At the r2SCAN level, an O atom (bonded to 1 In, 1 Ga and 1 Zn; 2.11 Å from the defect) at an O vacancy (charge +2; the missing O was bonded to 2 In and 2 Zn; nearest metals Zn at 2.2 Å, In at 2.4 Å, In at 2.4 Å, Ga at 3.0 Å and Zn at 3.5 Å) in amorphous InGaZnO4 (remark: such values missed their lab check; a learned potential made the glass; includes a lasting rearrangement of the glass) shows a ¹⁷O quadrupole coupling C_Q (eQV_zz/h) of 3.55 MHz and a quadrupolar asymmetry parameter η_Q of 0.50.